Computed values

| Formula | Space group | Case | Functional | Result |
|---|---|---|---|---|
| strontium calcium telluride Sr$_2$CaTe$_3$ | P$\bar{3}$m1 | holes | r²SCAN+SOC | thermopower S with 1e+21 carriers/cm³ at 600 K 48 μV/K |
| La2Ni3RuAs4 | P-4m2 | - | r²SCAN+SOC | anisotropy constant K -0.11 MJ/m³; E$_{MAE}$ -0.058 meV per magnetic atom |
| Ba2RuN3 | Cmce | - | r2SCAN meta-GGA | magnon stiffness 407 meV Å²; exchange stiffness constant A$_{ex}$ 1.0 pJ/m |
| strontium iron nickel phosphide SrFeNiP$_2$ | I$\bar{4}$m2 | - | r²SCAN+SOC | Fe orbital magnetic moment (spin quantization axis along c) 0.018 Bohr magnetons; orbital moment μ$_L$ of Fe with magnetisation parallel to [1 $\bar{1}$ 0] 0.040 Bohr magnetons |